With B3LYP, we obtain for ZrSi5N8 (No. 82) a calculated band gap of 5.23 eV.